Calculated properties

compound	space group	case	method	result
tetragonal Pt2Bi	P4/nmm	+1% (100) biaxial strain, out-of-plane dimension fixed	r²SCAN+rVV10	electronic DOS in a window of about ±0.2 eV centered on the Fermi energy 0.466 states/eV per atom
trigonal In5GaPAs5	P3m1	(0001) biaxial strain, ε = -1.5%	PBEsol	relative change in the (0001) interplanar spacing 0.896 %